Ge3HfPd3Sc2 (Amm2, orthorhombic), neutral germanium-on-scandium antisite (GeSc), 36-atom cell by r2SCAN → density of states within about 0.4 eV of the Fermi level 0.466 states/eV per atom
Al3CoSc2 (P63/mmc, hexagonal), neutral missing scandium atom (VSc), 36-atom cell by r2SCAN → density of states within about 0.4 eV of the Fermi level 0.620 states/eV per atom
Mg6LaCu2 (P4/mmm), Mn substituting for Cu, 12.5% Mn by HSE06 (remark: doubtful: the k-mesh, or the interpolation on it, may be too coarse) → density of states within about 0.4 eV of the Fermi level 0.443 states/eV per atom, spin polarisation near the Fermi level -0.12 %
PdTi2Zn (F-43m, cubic) by r2SCAN+D3(BJ) → density of states within about 0.4 eV of the Fermi level 0.741 states/eV per atom, spin polarisation near the Fermi level 56.77 %, largest spin moment on one atom 1.244 μB